First-principles data

compound; system; functional; remark; isotropic ²⁹Si hyperfine parameter A_iso [MHz]; axial spin-dipolar term b of the ²⁹Si A-tensor (A∥ = a_iso + 2b) [MHz]
4H-SiC; C on the Si site adjacent to Ti substituting for Si (C_Si–Ti_Si), 4H polytype, charge -1, spin 1/2, on the quasi-cubic site of Si and the quasi-cubic site of Si, about C1 symmetry, nucleus: Si with 4 C at 1.83 to 1.90 Å, 3.16 Å from the atom with the most spin; HSE; the isotropic part lacks core polarization; -35.8; -2.00